Compound; Symmetry; Case; experimental value; Theory; Strong-absorption onset (α = 10 μm⁻¹) [eV]; Optical reflectivity at a wavelength of 589 nm [%]; Real part of the complex refractive index at 589 nm; Imaginary part of the refractive index at 589 nm; Real part of the complex refractive index at 193 nm; Imaginary part of the refractive index at 193 nm
SnPb₅S₃Te₃; #156; -; -; GW (G0W0@r2SCAN); 1.619; 55.42; 6.154; 2.011; 1.026; 1.581
α-Cu₂BaSe₂; -; (001)-plane biaxial strain: +1.5%; -; M06-HF; 7.326; 13.13; 2.137; 0.000; 2.553; 0.000
InSbSSe2; P3m1; +0.5% uniaxial strain along [11-20]; -; rev-vdW-DF2; 1.500; 43.76; 3.917; 1.918; 1.192; 1.584
CO2; P42/mnm; -; CO2 (solid, Pa-3): refractive index 1.41 (at 589 nm); r2SCAN+D3(BJ); 8.475; 4.696; 1.553; 0.000; 1.779; 0.000